Q: What does r2SCAN ΔSCF on r2SCAN+rVV10 geometries give for a C atom (in C2H4Ga; bonded to 2 H, C and Ga; one of 2 alike) of the adsorbed product of the step O-GaEt2* → O-Ga(CH2CH2)* + C2H6 (earlier: GaEt3 binds at O-H and loses Et as C2H6) on low-cristobalite SiO2 (101) facet terminated by single silanols at 4.9/nm² (coverage 0.61 per nm²) (remark: its lab check passed, but had no case like this; the product may have lower forms)?
A: The binding energy E_b of the carbon 1s level with respect to the vacuum level of the surface without adsorbates (calibrated to one measured line) is 288.94 eV.

Q: What does RPBE ΔSCF on r2SCAN+rVV10 geometries give for a C atom (bonded to 2 H, N and C) of intact adsorbed (3-aminopropyl)triethoxysilane on bare Ru(0001) (coverage 0.63 per nm²) (remark: its lab check passed, but had no case like this)?
A: The C 1s binding energy (referenced to the Fermi level, calibrated to one measured line) is 286.21 eV.

Q: What does RPBE ΔSCF on r2SCAN+rVV10 geometries give for a C atom (in C2H6N; bonded to 3 H and N) of reacted SiMe2(NMe2)2 (split into C4H10NSi (on Ti), 2 × H (on Ti) and C2H6N (on Ti)) on clean Ti(0001) (coverage 0.84 per nm²) (remark: its lab check passed, but had no case like this; other products may be lower)?
A: The C 1s binding energy (referenced to the Fermi level, calibrated to one measured line) is 285.63 eV.

Task: estimate the HSE06 ΔSCF on r2SCAN+rVV10 geometries result for a C atom (in C4H13N2Si; bonded to 3 H and N; one of 4 alike) of the adsorbed product of the step Ge-H* + SiH(NMe2)3 → Ge-SiH(NMe2)2* + HNMe2 on (2×1)-reconstructed Ge(100) surface with each dimer atom capped by one H (coverage 0.78 per nm²) (remark: its lab check passed, but had no case like this; the product may have lower forms).
Answer: binding energy E_b of the carbon 1s level with respect to the vacuum level of the surface without adsorbates (calibrated to one measured line) 290.00 eV

Task: estimate the PBEsol ΔSCF on r2SCAN+rVV10 geometries result for a C atom (in C6H14NSi; bonded to 3 H and C; one of 4 alike) of reacted SiH3(NiPr2) (split into C6H14NSi (on Ta) and 3 × H (on Ta)) on clean Ta(110) (coverage 0.81 per nm²) (remark: its lab check passed, but had no case like this; other products may be lower; the hole is probably overscreened in this small cell; a charge-transfer final state, so the main line may lie higher).
Answer: C 1s binding energy (referenced to the Fermi level, calibrated to one measured line) 284.67 eV

Q: What does PBEsol ΔSCF on r2SCAN+rVV10 geometries give for a C atom (in C11H10Co2O5; bonded to O and Co, and to Cu of the surface; C-O 1.16 Å, C-Co 1.76 Å, C-surface Cu 2.19 Å; one of 2 alike) of the adsorbed product of the step CCTBA → CO* + C11H10Co2O5* (CCTBA dissociates at its Co-C bond) on clean Cu(111) (coverage 1.14 per nm²) (remark: its lab check passed, but had no case like this; the product may have lower forms)?
A: The C 1s binding energy (referenced to the Fermi level, calibrated to one measured line) is 286.01 eV.

Task: estimate the r2SCAN ΔSCF on r2SCAN+rVV10 geometries result for a C atom (bonded to O and 2 Co, and to N of the surface) of intact adsorbed dicobalt hexacarbonyl tert-butylacetylene on adsorbate-free β-Si3N4(0001) (coverage 0.67 per nm²) (remark: its lab check passed, but had no case like this; the surface is metastable, as it has a lower form; partly dissociated, with a bond stretched by over 18%; at best metastable, as a reacted form is lower; a bond of the surface opens; less sure, as electrons probably drifted into a level that the hole pulls down).
Answer: binding energy E_b of the carbon 1s level with respect to the vacuum level of the surface without adsorbates (calibrated to one measured line) 291.97 eV

Q: What does HSE06 ΔSCF on r2SCAN+rVV10 geometries give for a C atom (in a molecule with no bond to the surface; bonded to H, 2 C and Pt; one of 4 alike) of intact adsorbed Pt(MeCp)Me3 on amorphous Al2O3 with 7.2 OH per nm² (coverage 0.90 per nm²) (remark: its lab check passed, but had no case like this; one small patch, and a learned potential made the glass; the surface is metastable, as it has a lower form)?
A: The binding energy E_b of the carbon 1s level with respect to the vacuum level of the surface without adsorbates (calibrated to one measured line) is 289.42 eV.

Q: What does PBEsol ΔSCF on r2SCAN+rVV10 geometries give for a C atom (in C5H7O2; bonded to O and 2 C, and to Rh of the surface; one of 2 alike) of the adsorbed product of the step Cu(acac)2 → Cu(acac)* + acac* on clean Rh(111) (coverage 1.01 per nm²) (remark: its lab check passed, but had no case like this; the product may have lower forms)?
A: The C 1s binding energy (referenced to the Fermi level, calibrated to one measured line) is 285.16 eV.

Q: What does RPBE ΔSCF on r2SCAN+rVV10 geometries give for a C atom (bonded to O and S, and to 2 Mo of the surface) of intact adsorbed COS on clean Mo(110) (coverage 0.89 per nm²) (remark: its lab check passed, but had no case like this; partly dissociated, with a bond stretched by over 18%; at best metastable, as a reacted form is lower)?
A: The C 1s binding energy (referenced to the Fermi level, calibrated to one measured line) is 284.86 eV.

Q: What does RPBE ΔSCF on r2SCAN+rVV10 geometries give for a C atom (in C5O5W; bonded to O and W, and to Pd of the surface; one of 3 alike) of reacted W(CO)6 (split into C5O5W (on Pd) and CO (on Pd)) on bare Pd(111) (coverage 0.95 per nm²) (remark: its lab check passed, but had no case like this; other products may be lower)?
A: The C 1s binding energy (referenced to the Fermi level, calibrated to one measured line) is 285.35 eV.

Task: estimate the PBEsol ΔSCF on r2SCAN+rVV10 geometries result for a C atom (in C12H35HfN4; bonded to 3 H and N; one of 4 alike) of reacted Hf(NEtMe)4 (turned into C12H35HfN4 (with H3 from the slab, on O)) on (111) face of TiN with a full O adlayer, one-third H-capped, occupying the positions of the missing next N layer (coverage 0.62 per nm²) (remark: its lab check passed, but had no case like this; an idealized termination; other products may be lower; the hole is probably overscreened in this small cell).
Answer: C 1s binding energy (referenced to the Fermi level, calibrated to one measured line) 286.87 eV

Q: What does r2SCAN ΔSCF on r2SCAN+rVV10 geometries give for a C atom (bonded to O and Ru, and to 2 Co of the surface) of intact adsorbed tricarbonyl(1,3-cyclohexadiene)ruthenium on clean Co(0001) (coverage 1.19 per nm²) (remark: its lab check passed, but had no case like this)?
A: The C 1s binding energy (referenced to the Fermi level, calibrated to one measured line) is 285.45 eV.

Task: estimate the PBEsol ΔSCF on r2SCAN+rVV10 geometries result for a C atom (in C3H9Si; bonded to 3 H and Si; one of 3 alike) of reacted SiMe3Cl (split into C3H9Si (on O) and Cl (on Ga)) on bare β-Ga2O3(010) (coverage 0.73 per nm²) (remark: its lab check passed, but had no case like this; the surface is metastable, as it has a lower form; other products may be lower).
Answer: binding energy E_b of the carbon 1s level with respect to the vacuum level of the surface without adsorbates (calibrated to one measured line) 289.82 eV

Task: estimate the r2SCAN ΔSCF on r2SCAN+rVV10 geometries result for a C atom (in C8H20N2OTa; bonded to N and 3 C) of the adsorbed product of the step O-Ta(NtBu)(NEt2)2* + H2O → O-Ta(NtBu)(NEt2)(OH)* + HNEt2 (earlier: Ta(NtBu)(NEt2)3 binds at O-H and loses NEt2 as HNEt2) on amorphous InGaZnO4 bearing 6.9 OH groups per square nanometer (coverage 0.86 per nm²) (remark: its lab check passed, but had no case like this; one small patch, and a learned potential made the glass; the surface is metastable, as it has a lower form; the product may have lower forms).
Answer: binding energy E_b of the carbon 1s level with respect to the vacuum level of the surface without adsorbates (calibrated to one measured line) 290.03 eV

Task: estimate the HSE06 ΔSCF on r2SCAN+rVV10 geometries result for a C atom (in a molecule with no bond to the surface; bonded to H and 2 N; C-N 1.32 to 1.35 Å) of intact adsorbed 1,2,4-triazole on Si(100)-(2×1) with every dimer capped by one OH and one H, the OH groups aligned on one side of the row (coverage 0.85 per nm²) (remark: the surface is metastable, as it has a lower form).
Answer: binding energy E_b of the carbon 1s level with respect to the vacuum level of the surface without adsorbates (calibrated to one measured line) 291.12 eV

Task: estimate the r2SCAN ΔSCF on r2SCAN+rVV10 geometries result for a C atom (bonded to 3 H and Pt; C-Pt 2.03 Å) of intact adsorbed Pt(MeCp)Me3 on bare cubic TaN(100), distorted (coverage 0.65 per nm²) (remark: its lab check passed, but had no case like this; the thin slab distorts; the surface is metastable, as it has a lower form; partly dissociated, with a bond stretched by over 18%; the slab is probably too thin, so it may be 0.4 eV off).
Answer: C 1s binding energy (referenced to the Fermi level, calibrated to one measured line) 284.63 eV

Task: estimate the PBEsol ΔSCF on r2SCAN+rVV10 geometries result for a C atom (in CHO2; bonded to H and 2 O) of the adsorbed product of the step OH* + HCOOH → O2CH* + H2O on hydroxylated anatase TiO2(001), with 4.7 terminal OH per nm² (coverage 0.78 per nm²) (remark: the real surface's full reconstruction is left out; the product may have lower forms; less sure, as electrons probably drifted into a level that the hole pulls down).
Answer: binding energy E_b of the carbon 1s level with respect to the vacuum level of the surface without adsorbates (calibrated to one measured line) 294.39 eV

Q: What does PBEsol ΔSCF on r2SCAN+rVV10 geometries give for a C atom (in C10H9Co2O4; bonded to C, and to 3 Ir of the surface) of reacted dicobalt hexacarbonyl tert-butylacetylene (split into C10H9Co2O4 (on Ir), 2 × CO (on Ir) and H (on Ir)) on bare Ir(111) (coverage 0.63 per nm²) (remark: its lab check passed, but had no case like this; other products may be lower)?
A: The C 1s binding energy (referenced to the Fermi level, calibrated to one measured line) is 284.37 eV.

Q: What does r2SCAN ΔSCF on r2SCAN+rVV10 geometries give for a C atom (in C2H5; bonded to 2 H and C, and to Ga of the surface; one of 2 alike) of reacted AlEt3 (split into C2H5Al (on Ga and N) and 2 × C2H5 (on Ga)) on clean GaN(10-10) slab (coverage 1.01 per nm²) (remark: its lab check passed, but had no case like this; other products may be lower)?
A: The binding energy E_b of the carbon 1s level with respect to the vacuum level of the surface without adsorbates (calibrated to one measured line) is 288.61 eV.

Task: estimate the r2SCAN ΔSCF on r2SCAN+rVV10 geometries result for a C atom (in C5HF6O2; bonded to 3 F and C; C-F 1.34 to 1.35 Å, C-C 1.51 Å) of reacted hexafluoroacetylacetone (enol) (split into C5HF6O2 (on Hf and O) and H (on O)) on bare, unpassivated (001) surface of the monoclinic polymorph of HfO2 (coverage 0.95 per nm²) (remark: its lab check passed, but had no case like this; the surface is metastable, as it has a lower form; other products may be lower).
Answer: binding energy E_b of the carbon 1s level with respect to the vacuum level of the surface without adsorbates (calibrated to one measured line) 297.01 eV

Q: What does PBEsol ΔSCF on r2SCAN+rVV10 geometries give for a C atom (bonded to 3 H and C; one of 2 alike) of intact adsorbed iPrOH on fluorinated wurtzite ZnO(10-10) with 11.9 F per nm² (coverage 0.75 per nm²) (remark: its lab check passed, but had no case like this; the surface is metastable, as it has a lower form; a bond of the surface opens)?
A: The binding energy E_b of the carbon 1s level with respect to the vacuum level of the surface without adsorbates (calibrated to one measured line) is 290.94 eV.

Q: What does HSE06 ΔSCF on r2SCAN+rVV10 geometries give for a surface C atom (bonded to 3 C, and to Mo of the adsorbate; 0.1 Å above the adsorbate-free surface's top heavy atom) beside the adsorbed product of the step C-H* + MoO2Cl2 → C-MoO2Cl* + HCl on diamond(111) slab whose top C atoms each bear a single H (coverage 1.14 per nm²) (remark: its lab check passed, but had no case like this; the product may have lower forms)?
A: The binding energy E_b of the carbon 1s level with respect to the vacuum level of the surface without adsorbates (calibrated to one measured line) is 288.11 eV and the C 1s core-level shift with respect to the substrate line is -0.12 eV.

Task: estimate the HSE06 ΔSCF on r2SCAN+rVV10 geometries result for a C atom (in C9H24N3Zr; bonded to 3 H and C; one of 3 alike) of the adsorbed product of the step O-H* + Zr(NEtMe)4 → O-Zr(NEtMe)3* + HNEtMe on La2O3(0001) (hexagonal, hydroxylated, 10.0 OH/nm²) (coverage 0.83 per nm²) (remark: its lab check passed, but had no case like this; one of several forms of this termination; the surface is metastable, as it has a lower form; the product may have lower forms; a little less sure, as it converged slowly).
Answer: binding energy E_b of the carbon 1s level with respect to the vacuum level of the surface without adsorbates (calibrated to one measured line) 288.87 eV

Q: What does PBEsol ΔSCF on r2SCAN+rVV10 geometries give for a C atom (bonded to 3 H and C; one of 3 alike) of intact adsorbed tBuOH on clean NiSi(010) (Pnma setting, b the shortest axis) (coverage 0.89 per nm²) (remark: its lab check passed, but had no case like this; the thin slab distorts; the surface is metastable, as it has a lower form; the hole is probably overscreened in this small cell)?
A: The C 1s binding energy (referenced to the Fermi level, calibrated to one measured line) is 285.33 eV.

Q: What does r2SCAN ΔSCF on r2SCAN+rVV10 geometries give for a C atom (bonded to 2 H, C and Si) of intact adsorbed Si(nPr)Cl3 on clean W(110) (coverage 0.88 per nm²) (remark: its lab check passed, but had no case like this; at best metastable, as a reacted form is lower)?
A: The C 1s binding energy (referenced to the Fermi level, calibrated to one measured line) is 284.72 eV.

Task: estimate the r2SCAN ΔSCF on r2SCAN+rVV10 geometries result for a C atom (bonded to 3 H and N; 4.9 Å above the adsorbate-free surface's top heavy atom; one of 2 alike) of intact adsorbed Hf(NEtMe)4 on bare (111) surface of cubic bixbyite In2O3 (coverage 0.56 per nm²) (remark: its lab check passed, but had no case like this).
Answer: binding energy E_b of the carbon 1s level with respect to the vacuum level of the surface without adsorbates (calibrated to one measured line) 290.62 eV

Task: estimate the r2SCAN ΔSCF on r2SCAN+rVV10 geometries result for a C atom (bonded to 2 H, C and Ga; C-C 1.53 Å, C-Ga 1.99 Å) of intact adsorbed GaEt3 on bare monoclinic ZrO2(-111) (coverage 0.75 per nm²) (remark: its lab check passed, but had no case like this).
Answer: binding energy E_b of the carbon 1s level with respect to the vacuum level of the surface without adsorbates (calibrated to one measured line) 288.21 eV

Task: estimate the HSE06 ΔSCF on r2SCAN+rVV10 geometries result for a C atom (bonded to 2 H and 2 C; one of 2 alike) of intact adsorbed Ru(EtCp)2 on clean AlN(10-10) slab (coverage 0.59 per nm²) (remark: its lab check passed, but had no case like this; partly dissociated, with a bond stretched by over 18%).
Answer: binding energy E_b of the carbon 1s level with respect to the vacuum level of the surface without adsorbates (calibrated to one measured line) 290.27 eV

Task: estimate the PBEsol ΔSCF on r2SCAN+rVV10 geometries result for a C atom (bonded to 3 H and N; one of 8 alike) of intact adsorbed Hf(NMe2)4 on Si0.5Ge0.5(100) with OH and H coadsorbed at the Si and Ge sites, respectively, of every dimer, on alternate sides of the row (coverage 0.82 per nm²) (remark: its lab check passed, but had no case like this; one random arrangement of the alloy; at best metastable, as a reacted form is lower).
Answer: binding energy E_b of the carbon 1s level with respect to the vacuum level of the surface without adsorbates (calibrated to one measured line) 290.36 eV

Q: What does PBEsol ΔSCF on r2SCAN+rVV10 geometries give for a C atom (in C2H6S; bonded to 2 H, C and S) of reacted EtSH (bonded to the surface, from which H2S came loose) on zinc-blende ZnS(110) with one H2S per top-layer Zn, one third dissociated to SH + H (coverage 0.82 per nm²) (remark: its lab check passed, but had no case like this; the surface is metastable, as it has a lower form; other products may be lower)?
A: The binding energy E_b of the carbon 1s level with respect to the vacuum level of the surface without adsorbates (calibrated to one measured line) is 290.37 eV.

Q: What does r2SCAN ΔSCF give for a C atom (bonded to 5 Ti at 2.02 to 2.09 Å and 1 Al at 2.07 Å; bonded to the added Al; 2.1 Å into the electrode from the electrode's outer plane) at Al on Ti's site (in the electrode's outer plane) in a stack of monoclinic HfO2(001) between Ti3AlC(001) electrodes (remark: atoms' shifts narrowly missed their lab check; one small model of the interface; the stack's own moments are left out)?
A: The C 1s BE (vs. E_F, calibrated to one measured line) is 282.02 eV and the C 1s binding energy shift with respect to the average peak position within the electrode without the defect is 0.04 eV.